First-principles data

F at the Σ5 (310)[001] symmetric tilt grain boundary of Ir (fcc), solute coverage 1.07 atoms/nm² / PBEsol (remark: the same calculation in r2SCAN missed its lab check) / minimum segregation energy over all sites, relative to the most stable bulk Ir site (negative if bound): -1.64 eV